Relaxed structures from a DFT study of these cases:
- a (111) superlattice of perovskite SrZrO3 and BaZrO3; 1 and 1 cation planes in turn, stress-free
- perovskite BaZrO3; stress-free

They can include metastable forms, forms that only their symmetry keeps from distorting, and reference structures, such as a clean host or a free molecule. Many lattices were held, and may come from another functional. Learned potentials proposed many of the starting structures, and made any amorphous part.

A crystal, started in the perovskite structure (BaSrZr2O6), loosely relaxed in PBEsol with the lattice free:
{"group": "Cm", "cell": {"a": 8.255, "b": 8.226, "c": 5.86, "beta": 134.67}, "sites": [["Ba", "2a", 0.0023, 0.5, 0.9979], ["O", "2a", 0.0527, 0, 0.517], ["O", "2a", 0.4268, 0, 0.4337], ["O", "4b", 0.2586, 0.2746, 0.996], ["O", "4b", 0.2625, 0.2927, 0.516], ["Sr", "2a", 0.4906, 0.5, 0.9946], ["Zr", "4b", 0.0005, 0.2503, 0.496]]}

A crystal, started in the perovskite structure (BaSrZr2O6), relaxed in PBEsol with the lattice free:
{"group": "Pmn2_1", "cell": {"a": 8.246, "b": 5.861, "c": 5.855}, "sites": [["Ba", "2a", 0, 0.756, 0.9895], ["O", "2a", 0, 0.2447, 0.9144], ["O", "2a", 0, 0.7357, 0.5374], ["O", "4b", 0.2133, 0.0266, 0.2655], ["O", "4b", 0.2211, 0.5108, 0.2284], ["Sr", "2a", 0, 0.2762, 0.4788], ["Zr", "4b", 0.2494, 0.2471, 0.9874]]}

A crystal, started in the perovskite structure (BaSrZr2O6), relaxed in r2SCAN+rVV10 with the lattice free:
{"group": "Pmn2_1", "cell": {"a": 8.274, "b": 5.877, "c": 5.877}, "sites": [["Ba", "2a", 0, 0.7455, 0.011], ["O", "2a", 0, 0.2544, 0.0824], ["O", "2a", 0, 0.7616, 0.4658], ["O", "4b", 0.2153, 0.4757, 0.7368], ["O", "4b", 0.2228, 0.9913, 0.7696], ["Sr", "2a", 0, 0.2282, 0.5201], ["Zr", "4b", 0.2495, 0.2526, 0.0126]]}

A crystal, started in the perovskite structure (BaSrZr2O6), relaxed in LDA with the lattice free:
{"group": "Pmn2_1", "cell": {"a": 8.179, "b": 5.815, "c": 5.808}, "sites": [["Ba", "2a", 0, 0.7566, 0.9896], ["O", "2a", 0, 0.2437, 0.9111], ["O", "2a", 0, 0.7339, 0.5386], ["O", "4b", 0.2112, 0.0294, 0.2681], ["O", "4b", 0.2205, 0.5122, 0.227], ["Sr", "2a", 0, 0.2796, 0.4785], ["Zr", "4b", 0.2493, 0.2465, 0.9873]]}
